DFT results

Measurements on bulk GaNi2Zr (L2_1 Heusler, Fm-3m) find a band gap of 0 eV (a metal, no gap). At the GGA-PBEsol level, the (110) face of L21 GaNi₂Zr (4.3 Å film) shows a calculated band gap of 0.00 eV.
According to LDA, cubic InPdBa (P2₁3) (remark: doubtful: it includes the strain energy of another functional's geometry) has a formation energy per atom of -0.55 eV atom⁻¹.
At the r²SCAN level, the (110) face of cubic RhMoZr₂ (Fm3̄m) (6.9 Å film) shows an average nearest-neighbor distance ⟨dNN⟩ of 2.791 Å, a film thickness measured between the outermost atomic centers of 4.618 Å and a minimum interatomic distance of 2.714 Å.
According to r2SCAN+D3(BJ), a two-dimensional crystal of monoclinic RhPoAt (C2/m) (3 layers) has an electron affinity (EA) of 4.13 eV.
According to GGA-PBEsol, Ga substituting for In (14-fold site) in Ca4MgIn3 (R-3m) (1 in 12) has an electronic DOS in a window of about ±0.4 eV centered on the Fermi energy of 0.511 states/eV per atom.
According to WC, the (112̄0) face of trigonal AlSiCN (P3m1) (7.7 Å film) has an ionization energy of 5.20 eV.
According to GGA-PBEsol, trigonal MoZrN₂ (P31m) has a lowest ω_opt(Γ) (< 0 if imaginary) of 187.7 1/cm.
At the HISS level, the (0001) surface of VMo6 (R-3m) (6.3 Å film) shows an electronic DOS in a window of about ±0.2 eV centered on the Fermi energy of 0.760 states/eV per atom.
At the HSEsol level, the (101̄1) face of rhombohedral Pt₃Ru₂ (R3̄m) (9.4 Å film) shows an electronic DOS in a window of about ±0.2 eV centered on the Fermi energy of 0.967 states/eV per atom.
At the SOGGA11 level, Hf2AsP (P63/mmc) shows an electronic DOS in a window of about ±0.4 eV centered on the Fermi energy of 0.271 states/eV per atom.
At the HISS level, the (112̄0) face of rhombohedral LaOH (R3̄m) (4.0 Å film) shows a calculated band gap of 4.68 eV.
At the HSE level, orthorhombic ordered Hf₀.₂₅Zr₀.₇₅ (Pmm2) shows an electronic DOS in a window of about ±0.4 eV centered on the Fermi energy of 0.682 states/eV per atom.
At the r²SCAN level, rhombohedral NbZr₂HfN₄ (R3m) shows a lattice parameter a of 3.199 Å, a cell length c of 31.43 Å, a mass density of 9.119 g cm⁻³, an average nearest-neighbor distance ⟨dNN⟩ of 2.249 Å and a minimum interatomic distance of 2.223 Å.
According to HSE, the (001) face of cubic PtSbAs (P2₁3) (6.2 Å film) has a calculated min. direct gap of 0.686 eV.
According to LDA, a sheet of Fe3GeTe2 (P63/mmc) (2 layers) has an electronic DOS in a window of about ±0.2 eV centered on the Fermi energy of 0.860 states/eV per atom, a spin polarization near the Fermi level of -12.80 % and a maximum local spin moment of 2.280 μB.
At the GGA-PBEsol level, the Hf_Co defect in tetragonal Sn₂Co (I4/mcm) (1 in 8) shows an energy of substitution of 0.20 eV.